Relaxed structures from a DFT study of N on Si's site at the Si core of the Frank partial of vacancy type in SiC (P63mc)

They can include metastable forms and reference structures, such as a clean host or a free molecule. Learned potentials proposed many of the starting structures, and made any amorphous part.

The defect in the perfect supercell (C384NSi383, charge -1), relaxed in r2SCAN:
768
Lattice="15.992 -20.1532 0 15.992 20.1532 0 0 0 12.3107" pbc="T T T"
C 15.992 -17.977 0
Si 17.724 -17.588 0
C 17.808 -15.685 0
Si 15.993 -15.151 0
C 10.661 -13.222 0
C 15.992 -13.225 0
C 21.321 -13.223 0
Si 14.22 -12.591 0
Si 19.542 -12.589 0
C 8.883 -10.7 0
C 14.215 -10.691 0
C 19.547 -10.692 0
Si 10.66 -10.073 0
Si 15.992 -10.071 0
Si 21.322 -10.075 0
C 10.659 -8.184 0
C 15.992 -8.181 0
C 21.325 -8.185 0
Si 7.106 -7.56 0
Si 12.437 -7.554 0
Si 17.769 -7.553 0
Si 23.102 -7.557 0
C 7.104 -5.665 0
C 12.435 -5.659 0
C 17.77 -5.658 0
C 23.104 -5.662 0
Si 5.325 -5.044 0
Si 10.657 -5.038 0
Si 15.992 -5.037 0
Si 21.327 -5.038 0
Si 26.661 -5.043 0
C 5.322 -3.155 0
C 26.666 -3.156 0
C 10.655 -3.149 0
C 15.992 -3.148 0
C 21.329 -3.149 0
Si 3.542 -2.526 0
Si 8.875 -2.519 0
Si 14.213 -2.519 0
Si 19.552 -2.519 0
Si 24.893 -2.519 0
C 30.467 -0.671 0
C 3.545 -0.63 0
C 8.874 -0.625 0
C 14.213 -0.625 0
C 19.554 -0.625 0
C 24.904 -0.625 0
Si 5.312 0.002 0
Si 10.652 -0.002 0
Si 15.992 -0.003 0
Si 21.334 -0.002 0
Si 26.692 0.002 0
C 5.32 1.89 0
C 10.655 1.886 0
C 15.992 1.885 0
C 21.33 1.886 0
C 26.67 1.89 0
Si 7.094 2.519 0
Si 12.432 2.515 0
Si 17.771 2.514 0
Si 23.11 2.517 0
Si 28.455 2.527 0
C 7.104 4.414 0
C 12.435 4.409 0
C 17.77 4.408 0
C 23.104 4.411 0
C 28.439 4.426 0
Si 5.324 5.038 0
Si 10.656 5.032 0
Si 15.992 5.03 0
Si 21.328 5.033 0
Si 26.665 5.04 0
C 10.659 6.921 0
C 15.992 6.917 0
C 21.325 6.921 0
Si 14.214 7.548 0
Si 19.548 7.549 0
Si 8.881 7.553 0
Si 24.879 7.557 0
C 8.883 9.449 0
C 14.214 9.44 0
C 19.547 9.443 0
Si 10.66 10.069 0
Si 15.992 10.062 0
Si 21.323 10.069 0
C 15.992 11.945 0
C 10.662 11.958 0
C 21.323 11.957 0
Si 12.44 12.584 0
Si 17.772 12.574 0
C 12.442 14.477 0
C 17.773 14.459 0
Si 15.993 15.061 0
C 15.993 16.917 0
Si 14.245 17.586 0
N 15.992 19.738 0
C 0.76 -0.672 1.319
Si 15.128 -17.589 1.502
Si 13.331 -15.095 1.547
Si 18.661 -15.094 1.534
C 13.32 -13.206 1.539
C 18.661 -13.205 1.545
Si 11.55 -12.587 1.538
Si 16.878 -12.591 1.535
C 11.546 -10.692 1.539
C 16.881 -10.691 1.539
C 22.211 -10.699 1.539
Si 7.996 -10.079 1.539
Si 13.326 -10.073 1.538
Si 18.657 -10.073 1.54
C 7.994 -8.189 1.539
C 13.325 -8.182 1.539
C 18.659 -8.182 1.539
C 23.99 -8.19 1.539
Si 9.77 -7.556 1.539
Si 15.103 -7.553 1.539
Si 20.436 -7.555 1.539
Si 25.767 -7.561 1.539
C 9.768 -5.661 1.539
C 15.102 -5.658 1.539
C 20.437 -5.66 1.539
C 25.77 -5.666 1.539
Si 7.99 -5.039 1.539
Si 13.324 -5.037 1.539
Si 18.659 -5.037 1.539
Si 23.995 -5.039 1.538
C 2.66 -3.174 1.534
C 7.987 -3.151 1.539
C 23.998 -3.151 1.538
C 29.329 -3.174 1.54
C 13.323 -3.148 1.539
C 18.661 -3.148 1.539
Si 6.207 -2.52 1.538
Si 11.544 -2.519 1.539
Si 16.882 -2.519 1.539
Si 22.222 -2.519 1.538
Si 27.567 -2.523 1.532
C 6.204 -0.626 1.537
C 11.543 -0.625 1.539
C 16.883 -0.625 1.539
C 22.226 -0.625 1.538
C 27.613 -0.627 1.513
Si 2.585 0.015 1.473
Si 7.981 -0.001 1.539
Si 13.322 -0.003 1.539
Si 18.663 -0.003 1.539
Si 24.009 -0.001 1.536
Si 29.421 0.014 1.509
C 2.647 1.9 1.526
C 7.986 1.887 1.538
C 13.323 1.885 1.539
C 18.661 1.885 1.539
C 23.999 1.887 1.538
C 29.342 1.899 1.534
Si 4.419 2.521 1.535
Si 9.763 2.516 1.539
Si 15.101 2.514 1.539
Si 20.44 2.515 1.539
Si 25.78 2.518 1.536
C 4.444 4.418 1.541
C 9.768 4.411 1.539
C 15.102 4.408 1.539
C 20.437 4.409 1.539
C 25.77 4.414 1.538
Si 7.989 5.035 1.539
Si 13.324 5.031 1.539
Si 18.66 5.031 1.539
Si 23.995 5.035 1.538
C 7.994 6.924 1.539
C 13.325 6.919 1.539
C 18.659 6.918 1.539
C 23.99 6.925 1.539
Si 16.881 7.548 1.539
Si 6.215 7.558 1.539
Si 11.547 7.55 1.539
Si 22.214 7.553 1.539
C 11.548 9.444 1.539
C 16.881 9.44 1.54
C 22.211 9.447 1.539
Si 7.995 10.074 1.539
Si 13.325 10.064 1.539
Si 18.659 10.064 1.54
C 13.325 11.95 1.54
C 18.659 11.949 1.541
Si 15.103 12.574 1.542
Si 20.434 12.587 1.539
C 15.103 14.459 1.543
C 20.434 14.479 1.539
Si 13.333 15.097 1.541
Si 18.656 15.096 1.536
Si 16.865 17.586 1.516
C 15.086 -15.685 1.572
C 3.489 -0.627 3.04
Si 31.964 0.014 2.991
C 15.988 -18.254 3.062
Si 17.758 -17.626 3.064
C 17.766 -15.726 3.073
Si 15.986 -15.094 3.081
C 10.662 -13.224 3.077
C 15.997 -13.205 3.084
C 21.322 -13.223 3.079
Si 14.217 -12.588 3.076
Si 19.544 -12.586 3.08
C 8.884 -10.701 3.078
C 14.215 -10.691 3.078
C 19.548 -10.691 3.08
Si 10.661 -10.075 3.078
Si 15.993 -10.072 3.078
Si 21.323 -10.074 3.078
C 10.659 -8.185 3.079
C 15.992 -8.181 3.078
C 21.325 -8.184 3.078
Si 7.105 -7.559 3.078
Si 12.436 -7.555 3.078
Si 17.769 -7.553 3.078
Si 23.102 -7.557 3.078
C 7.102 -5.664 3.078
C 12.434 -5.659 3.078
C 17.77 -5.658 3.078
C 23.104 -5.662 3.077
Si 5.323 -5.041 3.077
Si 10.656 -5.038 3.078
Si 15.991 -5.037 3.078
Si 21.327 -5.037 3.077
Si 26.661 -5.041 3.076
C 5.316 -3.151 3.075
C 26.667 -3.151 3.073
C 10.654 -3.149 3.078
C 15.992 -3.148 3.078
C 21.33 -3.149 3.077
Si 3.531 -2.523 3.067
Si 8.874 -2.519 3.078
Si 14.213 -2.519 3.078
Si 19.552 -2.519 3.077
Si 24.892 -2.519 3.074
C 8.872 -0.625 3.078
C 14.213 -0.625 3.078
C 19.554 -0.625 3.077
C 24.907 -0.625 3.068
C 30.211 -0.631 3.078
Si 5.288 0 3.06
Si 10.65 -0.002 3.078
Si 15.992 -0.003 3.078
Si 21.335 -0.002 3.076
Si 26.696 -0.001 3.062
C 5.315 1.887 3.074
C 10.654 1.885 3.078
C 15.992 1.885 3.078
C 21.33 1.886 3.077
C 26.669 1.886 3.073
Si 7.092 2.516 3.076
Si 12.432 2.515 3.078
Si 17.771 2.514 3.078
Si 23.11 2.516 3.076
Si 28.45 2.521 3.067
C 7.103 4.412 3.078
C 12.435 4.409 3.078
C 17.77 4.408 3.078
C 23.104 4.411 3.077
C 28.43 4.418 3.08
Si 5.325 5.038 3.077
Si 10.656 5.033 3.078
Si 15.992 5.03 3.078
Si 21.328 5.033 3.078
Si 26.66 5.037 3.078
C 10.659 6.921 3.078
C 15.992 6.918 3.078
C 21.325 6.921 3.078
Si 14.214 7.549 3.078
Si 19.548 7.549 3.078
Si 8.881 7.554 3.078
Si 24.879 7.556 3.078
C 8.884 9.449 3.078
C 14.215 9.442 3.078
C 19.547 9.443 3.079
Si 10.66 10.07 3.078
Si 15.993 10.064 3.079
Si 21.323 10.07 3.078
C 15.993 11.949 3.08
C 10.662 11.958 3.078
C 21.322 11.958 3.079
Si 12.439 12.586 3.079
Si 17.769 12.584 3.078
C 12.441 14.479 3.08
C 17.768 14.476 3.078
Si 15.99 15.097 3.077
C 15.99 16.981 3.075
Si 14.222 17.627 3.073
Si 15.113 -17.634 4.606
C 15.107 -15.735 4.621
Si 13.332 -15.115 4.615
Si 18.651 -15.112 4.613
C 13.329 -13.222 4.616
C 18.658 -13.219 4.618
Si 11.553 -12.595 4.616
Si 16.882 -12.585 4.617
C 11.55 -10.698 4.616
C 16.883 -10.689 4.619
C 22.212 -10.699 4.617
Si 7.996 -10.079 4.617
Si 13.327 -10.074 4.617
Si 18.659 -10.07 4.618
C 7.994 -8.189 4.617
C 13.325 -8.183 4.617
C 18.659 -8.181 4.617
C 23.99 -8.189 4.617
Si 9.77 -7.556 4.617
Si 15.102 -7.553 4.616
Si 20.436 -7.554 4.617
Si 25.767 -7.559 4.616
C 9.767 -5.661 4.617
C 15.101 -5.658 4.617
C 20.438 -5.659 4.617
C 25.77 -5.664 4.616
Si 7.989 -5.038 4.616
Si 13.323 -5.037 4.617
Si 18.66 -5.037 4.616
Si 23.995 -5.038 4.616
C 2.658 -3.157 4.614
C 29.325 -3.155 4.616
C 7.984 -3.149 4.616
C 13.322 -3.148 4.617
C 18.661 -3.148 4.617
C 23.998 -3.149 4.614
Si 6.202 -2.519 4.614
Si 11.543 -2.519 4.617
Si 16.883 -2.519 4.617
Si 22.222 -2.519 4.615
Si 27.552 -2.52 4.615
C 0.874 -0.627 4.571
C 6.186 -0.625 4.608
C 11.541 -0.625 4.617
C 16.884 -0.625 4.617
C 22.227 -0.625 4.614
C 27.555 -0.626 4.615
Si 2.642 0.003 4.601
Si 7.971 -0.002 4.612
Si 13.321 -0.003 4.617
Si 18.664 -0.003 4.617
Si 24.01 -0.002 4.611
Si 29.331 0.003 4.613
C 2.656 1.891 4.611
C 7.984 1.886 4.615
C 13.322 1.885 4.617
C 18.661 1.885 4.617
C 23.999 1.886 4.615
C 29.326 1.89 4.614
Si 4.429 2.52 4.614
Si 9.762 2.515 4.616
Si 15.101 2.514 4.617
Si 20.441 2.515 4.616
Si 25.78 2.516 4.613
C 4.438 4.416 4.616
C 9.768 4.41 4.617
C 15.102 4.408 4.617
C 20.437 4.409 4.616
C 25.769 4.412 4.616
Si 7.99 5.034 4.617
Si 13.324 5.031 4.617
Si 18.66 5.031 4.617
Si 23.994 5.034 4.617
C 7.994 6.924 4.617
C 13.325 6.919 4.617
C 18.659 6.918 4.617
C 23.99 6.924 4.617
Si 16.881 7.548 4.617
Si 6.217 7.558 4.617
Si 11.548 7.551 4.617
Si 22.214 7.553 4.617
C 11.549 9.446 4.617
C 16.882 9.441 4.617
C 22.212 9.448 4.617
Si 7.996 10.075 4.617
Si 13.327 10.068 4.617
Si 18.658 10.067 4.617
C 13.328 11.955 4.617
C 18.657 11.955 4.617
Si 15.104 12.586 4.618
Si 20.433 12.591 4.617
C 15.105 14.478 4.619
C 20.431 14.485 4.616
Si 13.331 15.109 4.616
Si 18.653 15.109 4.615
Si 16.875 17.631 4.605
C 15.993 -18.266 6.155
Si 17.766 -17.633 6.155
C 17.769 -15.735 6.155
Si 15.992 -15.113 6.155
C 10.663 -13.226 6.155
C 15.995 -13.219 6.155
C 21.322 -13.225 6.155
Si 14.218 -12.593 6.155
Si 19.544 -12.593 6.155
C 8.885 -10.702 6.155
C 14.216 -10.695 6.155
C 19.548 -10.695 6.155
Si 10.662 -10.076 6.155
Si 15.993 -10.07 6.155
Si 21.323 -10.075 6.155
C 10.659 -8.186 6.155
C 15.991 -8.18 6.155
C 21.325 -8.185 6.155
Si 7.105 -7.559 6.155
Si 12.436 -7.554 6.155
Si 17.769 -7.552 6.155
Si 23.102 -7.556 6.155
C 7.102 -5.664 6.155
C 12.434 -5.659 6.155
C 17.769 -5.657 6.155
C 23.105 -5.661 6.155
Si 5.324 -5.041 6.155
Si 10.655 -5.037 6.155
Si 15.991 -5.036 6.155
Si 21.328 -5.037 6.155
Si 26.659 -5.04 6.155
C 5.319 -3.152 6.155
C 26.662 -3.152 6.155
C 10.652 -3.148 6.155
C 15.992 -3.148 6.155
C 21.331 -3.148 6.155
Si 3.539 -2.52 6.155
Si 8.871 -2.519 6.155
Si 14.213 -2.519 6.155
Si 19.553 -2.519 6.155
Si 24.888 -2.519 6.155
C 3.527 -0.624 6.155
C 8.863 -0.625 6.155
C 14.213 -0.625 6.155
C 19.556 -0.625 6.155
C 24.89 -0.626 6.155
C 30.209 -0.627 6.155
Si 5.304 0 6.155
Si 10.646 -0.003 6.155
Si 15.993 -0.003 6.155
Si 21.338 -0.003 6.155
Si 26.668 -0.001 6.155
Si 31.98 0 6.155
C 5.318 1.888 6.155
C 10.652 1.885 6.155
C 15.992 1.885 6.155
C 21.331 1.885 6.155
C 26.663 1.887 6.155
Si 7.094 2.517 6.155
Si 12.431 2.514 6.155
Si 17.771 2.514 6.155
Si 23.111 2.515 6.155
Si 28.443 2.52 6.155
C 7.102 4.412 6.155
C 12.434 4.409 6.155
C 17.77 4.408 6.155
C 23.104 4.41 6.155
C 28.434 4.416 6.155
Si 5.323 5.038 6.155
Si 10.656 5.032 6.155
Si 15.992 5.03 6.155
Si 21.327 5.032 6.155
Si 26.66 5.036 6.155
C 10.659 6.921 6.155
C 15.992 6.918 6.155
C 21.325 6.921 6.155
Si 14.214 7.549 6.155
Si 8.882 7.554 6.155
Si 19.548 7.55 6.155
Si 24.88 7.555 6.155
C 8.885 9.45 6.155
C 14.215 9.443 6.155
C 19.547 9.444 6.155
Si 10.661 10.072 6.155
Si 15.993 10.066 6.155
Si 21.323 10.071 6.155
C 10.663 11.961 6.155
C 15.993 11.953 6.155
C 21.322 11.96 6.155
Si 12.44 12.59 6.155
Si 17.768 12.588 6.155
C 12.442 14.485 6.155
C 17.768 14.482 6.155
Si 15.993 15.111 6.155
C 15.994 17.003 6.155
Si 14.219 17.633 6.155
Si 15.113 -17.634 7.704
C 15.106 -15.735 7.69
Si 13.332 -15.115 7.695
Si 18.651 -15.112 7.698
C 13.329 -13.222 7.694
C 18.658 -13.219 7.693
Si 11.553 -12.595 7.695
Si 16.882 -12.585 7.693
C 11.55 -10.698 7.694
C 16.883 -10.689 7.692
C 22.212 -10.699 7.694
Si 7.996 -10.079 7.694
Si 13.327 -10.074 7.694
Si 18.659 -10.07 7.693
C 7.994 -8.189 7.694
C 13.325 -8.183 7.694
C 18.659 -8.181 7.693
C 23.99 -8.189 7.694
Si 9.77 -7.556 7.694
Si 15.102 -7.553 7.694
Si 20.436 -7.554 7.694
Si 25.767 -7.559 7.694
C 9.767 -5.661 7.694
C 15.101 -5.658 7.694
C 20.438 -5.659 7.694
C 25.77 -5.664 7.695
Si 7.989 -5.038 7.694
Si 13.323 -5.037 7.694
Si 18.66 -5.037 7.694
Si 23.995 -5.038 7.695
C 2.658 -3.157 7.697
C 29.325 -3.155 7.695
C 7.984 -3.149 7.695
C 13.322 -3.148 7.694
C 18.661 -3.148 7.694
C 23.998 -3.149 7.696
Si 6.202 -2.519 7.696
Si 11.543 -2.519 7.694
Si 16.883 -2.519 7.694
Si 22.222 -2.519 7.695
Si 27.552 -2.52 7.696
C 0.874 -0.627 7.74
C 6.186 -0.625 7.703
C 11.541 -0.625 7.693
C 16.884 -0.625 7.694
C 22.227 -0.625 7.697
C 27.555 -0.626 7.695
Si 2.642 0.003 7.709
Si 7.971 -0.002 7.698
Si 13.321 -0.003 7.693
Si 18.664 -0.003 7.694
Si 24.01 -0.002 7.699
Si 29.331 0.003 7.698
C 2.656 1.891 7.699
C 7.984 1.886 7.695
C 13.322 1.885 7.694
C 18.661 1.885 7.694
C 23.999 1.886 7.696
C 29.326 1.89 7.696
Si 4.429 2.52 7.697
Si 9.762 2.515 7.695
Si 15.101 2.514 7.694
Si 20.441 2.515 7.694
Si 25.78 2.516 7.697
C 4.438 4.416 7.695
C 9.768 4.41 7.694
C 15.102 4.408 7.694
C 20.437 4.409 7.694
C 25.769 4.412 7.694
Si 7.99 5.034 7.694
Si 13.324 5.031 7.694
Si 18.66 5.031 7.694
Si 23.994 5.034 7.694
C 7.994 6.924 7.694
C 13.325 6.919 7.694
C 18.659 6.918 7.694
C 23.99 6.924 7.694
Si 16.881 7.548 7.694
Si 6.217 7.558 7.694
Si 11.548 7.551 7.694
Si 22.214 7.553 7.694
C 11.549 9.446 7.694
C 16.882 9.441 7.693
C 22.212 9.448 7.694
Si 7.996 10.075 7.694
Si 13.327 10.068 7.694
Si 18.658 10.067 7.693
C 13.328 11.955 7.693
C 18.657 11.955 7.693
Si 15.104 12.586 7.693
Si 20.433 12.591 7.694
C 15.105 14.478 7.692
C 20.431 14.485 7.694
Si 13.331 15.109 7.694
Si 18.653 15.109 7.695
Si 16.875 17.631 7.706
C 15.988 -18.254 9.249
Si 17.758 -17.626 9.246
C 17.766 -15.726 9.237
Si 15.985 -15.094 9.23
C 10.662 -13.224 9.233
C 15.997 -13.205 9.226
C 21.322 -13.223 9.232
Si 14.217 -12.588 9.234
Si 19.544 -12.586 9.231
C 8.884 -10.701 9.232
C 14.215 -10.691 9.232
C 19.548 -10.691 9.23
Si 10.661 -10.075 9.233
Si 15.993 -10.072 9.233
Si 21.323 -10.074 9.232
C 10.659 -8.185 9.232
C 15.992 -8.181 9.233
C 21.325 -8.184 9.233
Si 7.105 -7.559 9.233
Si 12.436 -7.555 9.233
Si 17.769 -7.553 9.233
Si 23.102 -7.557 9.233
C 7.102 -5.664 9.233
C 12.434 -5.659 9.233
C 17.77 -5.658 9.233
C 23.104 -5.662 9.233
Si 5.323 -5.041 9.234
Si 10.656 -5.038 9.233
Si 15.991 -5.037 9.233
Si 21.327 -5.037 9.233
Si 26.661 -5.041 9.234
C 5.316 -3.151 9.236
C 26.667 -3.151 9.237
C 10.654 -3.149 9.233
C 15.992 -3.148 9.233
C 21.33 -3.149 9.234
Si 3.531 -2.523 9.243
Si 8.874 -2.519 9.233
Si 14.213 -2.519 9.233
Si 19.552 -2.519 9.233
Si 24.892 -2.519 9.236
C 8.872 -0.625 9.233
C 14.213 -0.625 9.232
C 19.554 -0.625 9.233
C 24.907 -0.625 9.242
C 30.211 -0.631 9.232
Si 10.65 -0.002 9.232
Si 15.992 -0.003 9.233
Si 21.335 -0.002 9.234
Si 26.696 -0.001 9.248
C 5.315 1.887 9.237
C 10.654 1.885 9.233
C 15.992 1.885 9.233
C 21.33 1.886 9.233
C 26.669 1.886 9.238
Si 7.092 2.516 9.235
Si 12.432 2.515 9.233
Si 17.771 2.514 9.233
Si 23.11 2.516 9.234
Si 28.45 2.521 9.244
C 7.103 4.412 9.232
C 12.435 4.409 9.233
C 17.77 4.408 9.233
C 23.104 4.411 9.233
C 28.43 4.418 9.231
Si 5.325 5.038 9.233
Si 10.656 5.033 9.233
Si 15.992 5.03 9.233
Si 21.328 5.033 9.233
Si 26.66 5.037 9.233
C 10.659 6.921 9.233
C 15.992 6.918 9.232
C 21.325 6.921 9.233
Si 14.214 7.549 9.233
Si 19.548 7.549 9.232
Si 8.881 7.554 9.233
Si 24.879 7.556 9.233
C 8.884 9.449 9.233
C 14.215 9.442 9.232
C 19.547 9.443 9.232
Si 10.66 10.07 9.233
Si 15.993 10.064 9.232
Si 21.323 10.07 9.232
C 15.993 11.949 9.23
C 10.662 11.958 9.233
C 21.322 11.958 9.232
Si 12.439 12.586 9.232
Si 17.769 12.584 9.232
C 12.441 14.479 9.231
C 17.768 14.476 9.233
Si 15.99 15.097 9.233
C 15.99 16.981 9.235
Si 14.222 17.627 9.237
C 3.489 -0.627 9.27
Si 5.288 0 9.251
Si 31.964 0.014 9.32
C 15.086 -15.685 10.738
Si 15.128 -17.589 10.808
Si 13.331 -15.094 10.764
Si 18.661 -15.094 10.776
C 13.32 -13.206 10.772
C 18.661 -13.205 10.765
Si 11.55 -12.587 10.773
Si 16.878 -12.591 10.775
C 11.546 -10.692 10.772
C 16.881 -10.691 10.772
C 22.211 -10.699 10.771
Si 7.996 -10.079 10.771
Si 13.326 -10.073 10.772
Si 18.657 -10.073 10.771
C 7.994 -8.189 10.771
C 13.325 -8.182 10.772
C 18.659 -8.182 10.771
C 23.99 -8.19 10.772
Si 9.77 -7.556 10.771
Si 15.103 -7.553 10.772
Si 20.436 -7.555 10.772
Si 25.767 -7.561 10.772
C 9.768 -5.661 10.771
C 15.102 -5.658 10.772
C 20.437 -5.66 10.772
C 25.77 -5.666 10.772
Si 7.99 -5.039 10.772
Si 13.324 -5.037 10.772
Si 18.659 -5.037 10.772
Si 23.995 -5.039 10.772
C 2.66 -3.174 10.777
C 7.987 -3.151 10.772
C 23.998 -3.151 10.773
C 29.329 -3.174 10.771
C 13.323 -3.148 10.772
C 18.661 -3.148 10.772
Si 6.207 -2.52 10.773
Si 11.544 -2.519 10.772
Si 16.882 -2.519 10.772
Si 22.222 -2.519 10.773
Si 27.567 -2.523 10.778
C 6.204 -0.626 10.774
C 11.543 -0.625 10.771
C 16.883 -0.625 10.772
C 22.226 -0.625 10.773
C 27.613 -0.627 10.798
Si 2.585 0.015 10.838
Si 7.981 -0.001 10.772
Si 13.322 -0.003 10.771
Si 18.663 -0.003 10.772
Si 24.009 -0.001 10.775
Si 29.421 0.014 10.802
C 2.647 1.9 10.784
C 7.986 1.887 10.772
C 13.323 1.885 10.772
C 18.661 1.885 10.772
C 23.999 1.887 10.773
C 29.342 1.899 10.777
Si 4.419 2.521 10.776
Si 9.763 2.516 10.772
Si 15.101 2.514 10.772
Si 20.44 2.515 10.772
Si 25.78 2.518 10.775
C 4.444 4.418 10.769
C 9.768 4.411 10.771
C 15.102 4.408 10.772
C 20.437 4.409 10.772
C 25.77 4.414 10.773
Si 7.989 5.035 10.772
Si 13.324 5.031 10.772
Si 18.66 5.031 10.772
Si 23.995 5.035 10.772
C 7.994 6.924 10.771
C 13.325 6.919 10.771
C 18.659 6.918 10.771
C 23.99 6.925 10.771
Si 16.881 7.548 10.771
Si 6.215 7.558 10.772
Si 11.547 7.55 10.772
Si 22.214 7.553 10.771
C 11.548 9.444 10.772
C 16.881 9.44 10.771
C 22.211 9.447 10.771
Si 7.995 10.074 10.772
Si 13.325 10.064 10.772
Si 18.659 10.064 10.771
C 13.325 11.95 10.771
C 18.659 11.949 10.77
Si 15.103 12.574 10.769
Si 20.434 12.587 10.771
C 15.103 14.459 10.767
C 20.434 14.479 10.772
Si 13.333 15.097 10.77
Si 18.656 15.097 10.775
Si 16.865 17.586 10.795
C 0.76 -0.672 10.992
